Computed values

According to r2SCAN+rVV10, a neutral Ti-on-Mn antisite defect in TiMnRuSi (space group F-43m, No. 216) (32-atom cell) has a density of electronic states g(E) within roughly 0.4 eV on either side of the Fermi level of 0.591 states/eV per atom, a degree of spin polarisation around E_F of -75.55 %, a M_tot per cell of 4.874 Bohr magnetons and a maximum site-projected spin moment of 1.075 Bohr magnetons.

At the r2SCAN+D3(BJ)-ATM level, an In dopant on a Sr site in BaSr2AlO4F (space group I4/mcm, No. 140) (1 in 8) shows a M_tot per cell of 1 Bohr magnetons and a maximum site-projected spin moment of 0.226 Bohr magnetons.

According to GGA-PBEsol, a thin film exposing the (110) face of MgMnRhPt (about 9 Å thick, with Cd for the outermost Mg) has a vacuum work function of 4.67 eV.

According to r²SCAN, a neutral O vacancy (site 5 of 5) in Mg2AsPO7 (space group Cm) (55-atom cell, from the pure elements) has a defect formation energy of 2.50 eV.